Simulation summary

We ran HSE06 on tetragonal CsAuF<sub>3</sub> [I4/mmm] and found that its calculated minimum direct band gap is 1.54 eV.
When monoclinic Na<sub>4</sub>Ni<sub>2</sub>Mn<sub>3</sub>O<sub>10</sub> [C2] is calculated with PBE, the energy above the convex hull of competing phases is -4 meV per atom.
When hexagonal MnCoBe<sub>4</sub> [P6<sub>3</sub>mc] is calculated with r2SCAN, the volume is 8.8 Å^3/atom.
We ran r2SCAN+U+rVV10 on monoclinic K<sub>3</sub>CrCl<sub>5</sub> [C2/c] and found that its ρ is 2.45 g/cc and its energy above the convex hull of competing phases is 38 meV per atom.
When cubic Th<sub>6</sub>Tl<sub>2</sub>C [Fm-3m] is calculated with r2SCAN+rVV10, the net magnetization is 0.00 μB per atom.
We ran GW (G0W0 from r2SCAN) on rhombohedral KY<sub>5</sub>Ag<sub>4</sub>O<sub>10</sub> [R-3m] and found that its calculated band gap is 4.50 eV.
When tetragonal LaIrB [P4/nmm] is calculated with PBE, the ΔH<sub>f</sub> is -0.53 eV/atom.
When Li3PSe4 [I-43m] is calculated with HSEsol, the ΔH<sub>f</sub> is -0.84 eV/atom.
When Re2SiO6 [P-31m] is calculated with r2SCAN+U, the net magnetization is 0.00 μB per atom.
We ran r2SCANh on rhombohedral RbRu(CO<sub>3</sub>)<sub>2</sub> [R-3] and found that its net magnetization is 0.00 μB per atom.
When rhombohedral VWF<sub>6</sub> [R-3] is calculated with r2SCAN, the volume is 13.4 Å^3/atom.
We ran r2SCAN on orthorhombic SrPbO3 [Pnma] and found that its ρ is 7.71 g/cc, its energy above the convex hull of competing phases is -23 meV per atom and its E<sub>coh</sub> is 4.56 eV/atom. Experimentally, SrPbO3 (Pnma) has a density of 7.79 g/cm³ (orthorhombic distorted perovskite).